| Formula | Symmetry | System | Functional | Remark | Workfunction [eV] | observed |
|---|---|---|---|---|---|---|
| cobalt | Fm-3m, No. 225 | (4 0 1) facet, vicinal to (100), no surface reconstruction | DFT (PBEsol) | not checked against measurements | 4.52 | Co (fcc, Fm-3m): work function 5 eV |